Calculated properties

[DFT (PBE)] Sc2Ni2SnSe (R3m) (remark: doubtful): D(E) averaged from about 0.2 eV below to about 0.2 eV above EF = 0.095 states/eV per atom
[DFT (PBEsol)] trizinc diarsenide (Pn-3m), P = 3 GPa (remark: doubtful): D(E) averaged from about 0.2 eV below to about 0.2 eV above EF = 0.159 states/eV per atom
[DFT (LDA)] L12 Au3Ni (remark: doubtful): D(E) averaged from about 0.2 eV below to about 0.2 eV above EF = 0.627 states/eV per atom, mean magnitude of the group velocity on the Fermi surface = 5.093 10⁵ m/s
[optB86b-vdW] Pt5Th (P6/mmm): D(E) averaged from about 0.2 eV below to about 0.2 eV above EF = 0.760 states/eV per atom
[revPBE] ZrTaC2 (R-3m), +4.5% shear strain between [1-100] and [0001]: D(E) averaged from about 0.2 eV below to about 0.2 eV above EF = 0.277 states/eV per atom, mean magnitude of the group velocity on the Fermi surface = 7.258 10⁵ m/s
[PBE+D3(BJ)] LiPtSb3 (I4mm): D(E) averaged from about 0.2 eV below to about 0.2 eV above EF = 0.485 states/eV per atom
[PBEsol+D3(BJ)] AgBiNF (P3m1): D(E) averaged from about 0.2 eV below to about 0.2 eV above EF = 0.514 states/eV per atom, mean magnitude of the group velocity on the Fermi surface = 4.828 10⁵ m/s
[r2SCAN+D3(BJ)] WNbS4 (Cm), (100) in-plane biaxial strain of +1%: D(E) averaged from about 0.2 eV below to about 0.2 eV above EF = 0.381 states/eV per atom, elastic strain energy = 3.093 meV/atom, ⟨σ∥⟩ (tension positive) = 2.759 GPa
[GFN1-xTB (tight binding)] niobium(IV) selenide, two-dimensional structure: D(E) averaged from about 0.2 eV below to about 0.2 eV above EF = 1.600 states/eV per atom
[DFT (PBE)] GePb8C (Imm2): D(E) averaged from about 0.2 eV below to about 0.2 eV above EF = 0.433 states/eV per atom
[DFT (LDA)] BiLa2 (I4/mmm), (001) in-plane biaxial strain of +1.5%: D(E) averaged from about 0.2 eV below to about 0.2 eV above EF = 1.410 states/eV per atom
[DFT (PBE)] HfVS4, sheet, on the lattice of HfVSe4: D(E) averaged from about 0.2 eV below to about 0.2 eV above EF = 0.877 states/eV per atom, max. atomic spin moment ms = 0.004 Bohr magnetons, near-EF spin polarization = 98.55 %